Within r2SCAN+rVV10, a KNbO3(001) thin-film capacitor (polar tetragonal P4mm phase) with Ru-terminated RuAl(001) electrodes at zero bias (short circuit) (16 cation planes thick, ending in NbO2 below and KO above, CsCl-type RuAl strained to fit the film, abrupt single-domain model, polarized toward the top interface, at the interface that the polarization points toward) (remark: not checked against measurements; the electrode is strained by up to 5.8%) is found to have an area-normalised count of contacts from film oxygen to electrode ruthenium of 6.3 per nm², a d_min(O_film–Ru_electrode) of 2.09 Å, an average O–Ru contact length (O in the film, Ru in the electrode) of 2.09 Å, an area-normalised count of contacts from film potassium to electrode ruthenium of 31.7 per nm², a d_min(K_film–Ru_electrode) of 2.66 Å and an average K–Ru contact length (K in the film, Ru in the electrode) of 3.44 Å.

Within r2SCAN+rVV10, a polar Pca2_1 HfO2(111) slab between the (0001) faces of two ruthenium electrodes shorted together (10 cation planes thick, hcp Ru strained to fit the film, abrupt single-domain model, polarization counted from cubic fluorite, at the interface that the polarization points away from) (remark: not checked against measurements) is found to have an area-normalised count of contacts from film oxygen to electrode ruthenium of 11.1 per nm², a d_min(O_film–Ru_electrode) of 1.98 Å, an average O–Ru contact length (O in the film, Ru in the electrode) of 2.21 Å, an area-normalised count of contacts from film hafnium to electrode ruthenium of 33.4 per nm², a d_min(Hf_film–Ru_electrode) of 2.97 Å and an average Hf–Ru contact length (Hf in the film, Ru in the electrode) of 3.44 Å.